Calculated properties

formula  symmetry  system  method  remark  result
ScV3B8  P6/mmm  neutral Sc vacancy, 48-atom cell, from the pure elements  optB86b-vdW  doubtful: it includes the strain energy of another functional's geometry  formation energy E$_f$ 4.50 eV
BaSr(001) slab  I4$_1$/amd, no. 141  9.6 Å film  r²SCAN  -  surface energy 0.36 J/m2